{"formula": "HfCuGe2", "sg": "#129", "case": "(100) surface plane, d_slab = 5.6 Å", "xc": "vdW-DF-cx", "N(E) within ~0.2 eV of EF [states/eV per atom]": 0.648}
{"formula": "Ta2Si", "sg": "#62", "case": "(100) surface plane, d_slab = 16.8 Å", "xc": "MS-PBEl", "N(E) within ~0.2 eV of EF [states/eV per atom]": 0.522}
{"formula": "Zr6Al2P", "sg": "#189", "case": "(10-10) surface plane, d_slab = 6.5 Å", "xc": "r2SCAN meta-GGA", "N(E) within ~0.2 eV of EF [states/eV per atom]": 1.338}
{"formula": "VRh3Ga2", "sg": "#123", "xc": "r2SCAN meta-GGA", "N(E) within ~0.2 eV of EF [states/eV per atom]": 0.464}